crystal; symmetry; case; theory; remark; result
WIrRh2; Amm2, #38; Nb at the W position (site 2 of 2), substitution level 1/8; PBEsol; -; substitution energy -1.09 eV
Ru3GaAl2; Cmmm, #65; -; PBEsol; -; E_form -0.53 eV/atom
Sc4InBiN2; P-6m2; -; LDA; doubtful: it includes the strain energy of another functional's geometry; E_form -1.48 eV/atom
Cr2Ag2SbS6; C2/m, #12; (010) facet, d_slab = 16.1 Å; TM; -; net magnetic moment μ 0.45 μ_B/atom
Nb2CN; P-6m2, #187; neutral C-on-N antisite, 32-atom simulation cell; LAK; -; average DOS within approximately ±0.4 eV of the Fermi level 0.400 states/eV per atom
In2Al2N3P; P3m1; -; PBEsol; -; mean atomic volume 14.7 Å³ per atom
Hf3Zr3C4N2; P-3m1; neutral C-on-N antisite, 36-atom cell, from the pure elements; r2SCAN; -; defect formation energy 1.83 eV
CoNi2Sn4; R-3m, #166; Mn at the Ni position, substitution level 1/8; HSE06; doubtful; substitution energy -1.94 eV
CrPO5; Cc, #9; -; PBEsol+U; -; maximum site-projected spin moment 1.211 μB
GaSi3Sn4Bi4; Cm, #8; -; PBEsol; -; "average nearest-neighbor distance around Ga (CN = 12) 3.223 Å; average nearest-neighbor distance around Si (CN = 12) 3.174 Å"
Ca3Pd2Au; P4/mmm, #123; (110) facet, d_slab = 4.9 Å; HSE12; doubtful: it includes the strain energy of another functional's geometry; surface energy per unit area 0.63 J m-2
Ta2RuCoNi4; Cmmm, #65; -; rev-vdW-DF2; doubtful: it includes the strain energy of another functional's geometry; mixing energy relative to Ta2RuCo5 and Ta2RuNi5 in the Cmmm structure -12.83 meV/atom
Cs3AgF4; Immm, #71; -; HISS; -; CBM effective mass 0.62 mₑ
G-phase MnAl12; -; Pd at the Al position, substitution level 1/24; SCAN; -; average DOS within approximately ±0.4 eV of the Fermi level 0.360 states/eV per atom
YAgS2; P-42_1m, #113; neutral Y monovacancy, 32-atom cell, chemical potentials of the pure elements; r2SCAN; -; defect formation energy 8.63 eV
NiAg7; Fmmm; -; mBEEF; -; average DOS within approximately ±0.4 eV of the Fermi level 0.416 states/eV per atom
PuPt; Cmcm; neutral Pu vacancy, 24-atom cell, Pt-rich; PBEsol; -; defect formation energy 1.43 eV
CdBr2; R-3m, #166; sheet, 3-layer; HSE06+D3; -; "calculated direct gap E_g,dir 4.237 eV; directionally averaged hole effective mass (harmonic mean) 1.317 mₑ"
Au5Sn; R32, #155; Pd at the Sn position, substitution level 1/4; r2SCAN; doubtful; average DOS within approximately ±0.4 eV of the Fermi level 0.347 states/eV per atom
CaSc2Pt3; P4/mmm, #123; Cd at the Ca position, substitution level 1/4; HSE06; -; substitution energy 0.70 eV
Fe5Co4; I4/mmm, #139; (100) facet, d_slab = 8.4 Å; PBEsol; -; electron work function 4.21 eV
NbMo5PtAg; Pmm2, #25; neutral Mo monovacancy (site 3 of 3), 32-atom cell, chemical potentials of the pure elements; r2SCAN; -; defect formation energy 1.71 eV
Cr2MnZnF8; C2/m, #12; -; SOGGA11-X; not the ground state; "calculated widest band gap in the vicinity of the Fermi level 5.234 eV; calculated energy gap between occupied and unoccupied states 5.234 eV; maximum site-projected spin moment 4.665 μB"
ScIn6GaN8; Pm, #6; neutral In self-interstitial, 32-atom cell, chemical potentials of the pure elements; PBEsol; -; defect formation energy 5.88 eV
HgGa4Sb4Te; R3m, #160; (11-20) facet, d_slab = 4.4 Å; LDA; -; ionization energy 5.08 eV
CdSiP2 chalcopyrite; -; vanadium at the Cd position, substitution level 1/10; r2SCAN+rVV10; -; "total spin magnetic moment of the cell 3 μB; maximum site-projected spin moment 2.319 μB"
CuAgCr2Sn2Se8; Imm2; -; PBEsol+DMFT; -; "largest persistent d-electron local moment in the paramagnet 3.284 μB; maximum instantaneous local moment of a d shell 3.496 μB"
Cu4CrSe4; I-42m, #121; neutral Cu-on-Cr antisite, 36-atom simulation cell; r2SCAN; -; "average outward movement of the atoms coordinating the defect site 0.055 Å; maximum host-atom displacement 0.089 Å"
VRu4Ge3; I4/mmm, #139; -; PET-OMat-S (machine-learned potential); -; mean atomic volume 13.9 Å³ per atom
Nb3MoRu2; -; (010) film, ≈13-Å-thick layer, film plane {110} in the underlying cubic frame; HSE06; -; average DOS within approximately ±0.2 eV of the Fermi level 0.536 states/eV per atom
HfTiMo2N4; C2/m; (010) surface, 4.3 Å film; HSE06; doubtful: it includes the strain energy of another functional's geometry; surface energy per unit area 2.52 J m-2
La2AgSi; -; (010) film, about 9 Å thick (on the ordered crystal's own axes), with Li for the outermost Ag; HISS+SOC; -; calculated E_gap 0.00 eV